DFT results

Task: estimate the r2SCAN+D3(BJ)-ATM result for ZrSnHf$_{2}$Si$_{4}$O$_{16}$ (Immm) (-2.4% equibiaxial strain in (001)).
Answer: volume per atom 9.8 Å^3/atom

Task: estimate the DFT (PBE) result for Ti$_{2}$CuAl (Cmmm) (ε_[100] = +3.6%, uniaxial).
Answer: volume per atom 15.5 Å^3/atom